DFT results

## near-interfacial (V_O + NH) defect in a-SiO$_{2}$/a-InGaZnO$_{4}$ heterostructure model 2, d$_{int}$ = 1.3 Å (in a-InGaZnO$_{4}$, from interface #2)
HISS results
remark: one site in one model; shallow levels aren't counted; the passivant doesn't stay bonded at the defect; includes a wider rearrangement of the stack; its depth differs with its charge
thermodynamically stable charge state with E$_{F}$ at the valence band maximum of amorphous InGaZnO$_{4}$: 4 e
q at E$_{F}$ = E$_{CBM}$ of amorphous InGaZnO$_{4}$: 0.00 e